First-principles data

[ωB97M-V//ωB97X-D3(BJ)] the product complex of the gas-phase protolysis Ti(CH3CH(CH3)O)4 + HI → Ti(CH3CH(CH3)O)3I + CH3CH(CH3)OH, singlet (remark: not checked against measurements): enthalpy at 298 K with respect to the infinitely separated reactants = -73.4 kJ mol⁻¹